DFT results

When the (100) surface of Np2Rh2In [P4/mbm] (7.5 Å film) is calculated with PBEsol, the electronic DOS in a window of about ±0.2 eV centered on the Fermi energy is 2.838 states/eV per atom, the DOS spin polarization near EF is 73.42 % and the largest local spin magnetic moment μ_spin is 3.438 Bohr magnetons.
We ran SOGGA on RhBa3 [#63] and found that its electronic DOS in a window of about ±0.2 eV centered on the Fermi energy is 0.930 states/eV per atom.
We ran PET-MAD-S 1.6 (machine-learned potential) on Al substituting for Ga in Sc4Pd2CuGa [R-3m] (1 in 4) and found that its ΔE_sub is 0.28 eV.
When the (11-20) surface of Ga2PSb [P3m1] (4.1 Å film) is calculated with r²SCAN, the avg. NN distance rNN is 2.403 Å, the separation of the film's two opposite outermost atomic planes is 2.939 Å and the smallest interatomic separation is 2.282 Å.